DFT results

Crystal & System & Theory & Remark & in-plane cation–anion polar displacement magnitude δ∥ at the film center [Å] & Magnitude of the out-of-plane cation–anion polar displacement at the film center [Å] \\
\hline
slab model of the monoclinic HfO₂ (010) surface (P21/c, free-standing, 6 cation layers) & biaxial strain ε = +1.5%, bare surfaces & r²SCAN+rVV10 & not checked against measurements & 0.083 & 0.000 \\
a free-standing (101) film of 5 cation layers cut from tetragonal (P42/nmc) Hf0.5Zr0.5O2 & indexed on a 3.6 × 3.6 × 5.2 Å cell, Hf and Zr in alternate planes, with 1 × (3 O replaced by 2 N) on each face per 45 Å² cell & r²SCAN+rVV10 & not checked against measurements; it may have no barrier to the lower form; only metastable & 0.021 & 0.004 \\
free-standing ZrO₂ slab (parent phase: non-polar orthorhombic Pbcn, orientation: (110), cation layers: 3) & indexed with a = 5.0 Å, b = 5.6 Å, c = 5.2 Å, no adsorbates & r²SCAN+rVV10 & not checked against measurements; the Pbcn crystal isn't quite a minimum; it may have no barrier to the lower form; only metastable & 0.084 & 0.000 \\